Computed values

According to r²SCAN, PuHO [P4/nmm] has a magnetization M of 0.00 Bohr magnetons per atom.
According to r²SCAN, PdRh3Ti4 [Pmma, orthorhombic] has a magnetization M of 0.00 Bohr magnetons per atom.
At the r²SCAN level, Bi2NTi4 [I4/mmm, tetragonal] shows a magnetization M of 0.00 Bohr magnetons per atom.
At the r2SCAN+U level, Ag2VF6 [P21/c] shows a magnetization M of 0.11 Bohr magnetons per atom.
At the r2SCAN+U level, Li4MnOF5 [C2/m] shows a magnetization M of 0.00 Bohr magnetons per atom.
According to r²SCAN, Ni3Rh [I4/mmm] has a magnetization M of 0.83 Bohr magnetons per atom.
At the r²SCAN level, Pd2Pt4Rh3 [C2/m, monoclinic] shows a magnetization M of 0.61 Bohr magnetons per atom.
According to r2SCAN+U, Cl6Hg3NpSe2 [C2/m, monoclinic] has a magnetization M of 0.25 Bohr magnetons per atom.
According to r²SCAN, Co2PtTi2 [P4/mbm, tetragonal] has a magnetization M of 0.00 Bohr magnetons per atom.
According to r²SCAN, La5Sn2C2 [Pbam] has a magnetization M of 0.00 Bohr magnetons per atom.
At the r2SCAN+U level, O9Ti2V4 [P-3c1, trigonal] shows a magnetization M of 0.00 Bohr magnetons per atom.
At the r2SCAN+U level, FeMgO14P4V [P1, triclinic] shows a magnetization M of 0.14 Bohr magnetons per atom.
According to r²SCAN, FeNbPd6 [P4/mmm, tetragonal] has a magnetization M of 0.00 Bohr magnetons per atom.
According to r²SCAN, Y2FePt4Ge3 [P-4m2] has a magnetization M of 0.00 Bohr magnetons per atom.
According to r2SCAN+U, Ba2CuF14MgSb2 [P-1, triclinic] has a magnetization M of 0.05 Bohr magnetons per atom.
According to r2SCAN+U, KNiAsO4·H2O [Pmn2_1, orthorhombic] has a magnetization M of 0.00 Bohr magnetons per atom.